Computed values

Q: What does HSE06 give for substitutional carbon on the oxygen site in cassiterite (SnO2) (remark: this charge state isn't settled)?
A: The distance from the C atom to its nearest neighbour, Sn (charge -1) is 2.06 Å and the displacement of the C atom from the lattice site (charge -1) is 0.04 Å.